Calculated properties

According to scalar-relativistic ωB97M-V, a free pair of neutral hydrogen and palladium atoms (lowest electronic state found, relative to the separated-atom limit) (remark: not checked against measurements) has an interaction energy (0.05 Å apart) of 8671.2 eV, an interaction energy (0.07 Å apart) of 5417.9 eV, an interaction energy (0.1 Å apart) of 3156.1 eV, an interaction energy (0.125 Å apart) of 2180.8 eV, an interaction energy (0.15 Å apart) of 1581.4 eV and an interaction energy (0.2 Å apart) of 928.2 eV. At the scalar-relativistic r2SCAN level, an isolated pair of neutral Si and Br atoms (lowest electronic state found, relative to the separate atoms) (remark: not checked against measurements) shows an interaction energy (1.1 Å apart) of 61.87 eV, an interaction energy (1.2 Å apart) of 40.61 eV, an interaction energy (1.3 Å apart) of 25.61 eV, an interaction energy (1.4 Å apart) of 15.22 eV, an interaction energy (1.5 Å apart) of 8.172 eV and an interaction energy (1.6 Å apart) of 3.471 eV.